[r²SCAN+SOC] TiPdAl in P63/mmc, +1% equibiaxial strain in (0001): electronic density of states near the Fermi level (within about 0.2 eV) = 0.677 states/eV per atom, elastic strain energy = 2.300 meV/atom, mean in-plane stress σ∥ (positive = tensile) = 2.631 GPa
[DFT (PBEsol)] SrNi3 in R-3m: electronic density of states near the Fermi level (within about 0.2 eV) = 0.986 states/eV per atom, average electron speed at the Fermi level = 2.717 10⁵ m/s, GH = 39.57 GPa, VRH-averaged elastic modulus E = 102.6 GPa, C11 = 221.2 GPa, C12 = 70.37 GPa
[r2SCAN meta-GGA] Pb2ZnSnTe4 in R-3m: electronic density of states near the Fermi level (within about 0.2 eV) = 0.048 states/eV per atom
[DFT (PBEsol)] Cd3GeN in Pm-3m, fixed Mg3GeN cell: electronic density of states near the Fermi level (within about 0.2 eV) = 0.394 states/eV per atom
[BEEF-vdW] Cu2GeSTe2 in Imm2: electronic density of states near the Fermi level (within about 0.2 eV) = 0.308 states/eV per atom
[WC] VB2 in R-3m: electronic density of states near the Fermi level (within about 0.2 eV) = 0.514 states/eV per atom, average electron speed at the Fermi level = 4.115 10⁵ m/s
[r²SCAN+rVV10] FeCu4S4 in I-42m, at 3 GPa: electronic density of states near the Fermi level (within about 0.2 eV) = 0.297 states/eV per atom, spin polarisation in the vicinity of the Fermi level = 95.40 %, largest atomic spin magnetic moment = 3.214 Bohr magnetons
[r2SCAN meta-GGA] WAu5 in Cmmm: electronic density of states near the Fermi level (within about 0.2 eV) = 0.701 states/eV per atom
[DFT (PBEsol)] Ag3InCu2Sn2 in Amm2, on the lattice of Ag3AuCu2Sn2: electronic density of states near the Fermi level (within about 0.2 eV) = 0.263 states/eV per atom
[rev-vdW-DF2] Si4C3Ge in Pmm2: electronic density of states near the Fermi level (within about 0.2 eV) = 0.101 states/eV per atom
[SOGGA] Sn7Ge in Cm, 6 GPa: electronic density of states near the Fermi level (within about 0.2 eV) = 0.080 states/eV per atom
[r2SCAN meta-GGA] TiNbCoSi2 in I-4m2, 2.5 GPa: electronic density of states near the Fermi level (within about 0.2 eV) = 0.645 states/eV per atom, spin polarisation in the vicinity of the Fermi level = 23.54 %, largest atomic spin magnetic moment = 1.527 Bohr magnetons
[optB86b-vdW] SrLa2AlO in P4/mmm: electronic density of states near the Fermi level (within about 0.2 eV) = 0.483 states/eV per atom
[HSEsol] Pt3Mg2Cu in P-3m1: electronic density of states near the Fermi level (within about 0.2 eV) = 0.360 states/eV per atom
[DFT-LDA] SrPdAlSi2 in I-4m2: electronic density of states near the Fermi level (within about 0.2 eV) = 0.232 states/eV per atom
[BLYP] Y3Ir2Zn in P4/mmm, fixed Y3Ir2Au cell (remark: doubtful): electronic density of states near the Fermi level (within about 0.2 eV) = 0.595 states/eV per atom
[LDA (VWN)] cubic perovskite BaMoO3 in Pm-3m, -0.5% uniaxial strain along [001]: electronic density of states near the Fermi level (within about 0.2 eV) = 0.378 states/eV per atom
[OFR2] FeCo4Mn in P6/mmm, [0001] axis strained uniaxially by -1.2% (remark: doubtful): electronic density of states near the Fermi level (within about 0.2 eV) = 0.920 states/eV per atom, spin polarisation in the vicinity of the Fermi level = -40.57 %, largest atomic spin magnetic moment = 3.149 Bohr magnetons
[r²SCAN-L] In2GeS in R-3m, on the lattice of In2SiS: electronic density of states near the Fermi level (within about 0.2 eV) = 0.403 states/eV per atom, average electron speed at the Fermi level = 7.740 10⁵ m/s
[DFT (PBEsol)] CoIn2Cu in P4/mmm (remark: not the ground state): electronic density of states near the Fermi level (within about 0.2 eV) = 0.397 states/eV per atom, average electron speed at the Fermi level = 5.704 10⁵ m/s, spin polarisation in the vicinity of the Fermi level = -16.21 %, GH = 40.70 GPa, VRH-averaged elastic modulus E = 109.9 GPa, C11 = 156.9 GPa
[r2SCAN meta-GGA] Sn3Si2 in Imm2, +1% uniaxial strain along [010]: electronic density of states near the Fermi level (within about 0.2 eV) = 0.037 states/eV per atom, elastic strain energy = 0.851 meV/atom, uniaxial stress (+ tensile, − compressive) = 0.949 GPa
[DFT (PBEsol)] CdZn2Ga in P4/mmm: electronic density of states near the Fermi level (within about 0.2 eV) = 0.295 states/eV per atom, C11 = 62.12 GPa, C12 = 76.07 GPa, C13 = 59.95 GPa, C33 = 111.7 GPa, C44 = 15.62 GPa
[DFT-LDA] Ag3Ga in Pm-3m, +0.8% equibiaxial strain in (111): electronic density of states near the Fermi level (within about 0.2 eV) = 0.302 states/eV per atom, average electron speed at the Fermi level = 11.56 10⁵ m/s, elastic strain energy = 1.139 meV/atom, mean in-plane stress σ∥ (positive = tensile) = 1.379 GPa
[DFT-LDA] HfSnS2Se2 in Cm, [001] axis strained uniaxially by -1.5%: electronic density of states near the Fermi level (within about 0.2 eV) = 0.218 states/eV per atom
[DFT (PBEsol)] Li2PdGa in F-43m: electronic density of states near the Fermi level (within about 0.2 eV) = 0.358 states/eV per atom, average electron speed at the Fermi level = 8.669 10⁵ m/s, isotropically averaged Drude plasma energy = 7.459 eV, direction-averaged ρλ = 8.202 10⁻¹⁶ Ω m²
[MS2] Sc2RuIn in P4/mmm, 3 GPa: electronic density of states near the Fermi level (within about 0.2 eV) = 0.342 states/eV per atom, average electron speed at the Fermi level = 5.733 10⁵ m/s
[r²SCAN-L] Ti2PtPdGa2 in P-6m2, 16 GPa: electronic density of states near the Fermi level (within about 0.2 eV) = 0.567 states/eV per atom
[HSE06 hybrid DFT] rock-salt TaC, [111] axis strained uniaxially by +1.5%: electronic density of states near the Fermi level (within about 0.2 eV) = 0.260 states/eV per atom, average electron speed at the Fermi level = 11.54 10⁵ m/s, elastic strain energy = 3.849 meV/atom, uniaxial stress (+ tensile, − compressive) = 7.682 GPa
[DFT (PBEsol)] La2Co4Bi3As in Amm2: electronic density of states near the Fermi level (within about 0.2 eV) = 0.836 states/eV per atom, spin polarisation in the vicinity of the Fermi level = -43.71 %, largest atomic spin magnetic moment = 0.689 Bohr magnetons
[r²SCAN+rVV10] PtCuIn4 in I422 (remark: doubtful): electronic density of states near the Fermi level (within about 0.2 eV) = 0.354 states/eV per atom
[AM05] Ti3Zn2Si in P4/mmm: electronic density of states near the Fermi level (within about 0.2 eV) = 0.930 states/eV per atom
[DFT-LDA] CaZnSi in I41md: electronic density of states near the Fermi level (within about 0.2 eV) = 0.470 states/eV per atom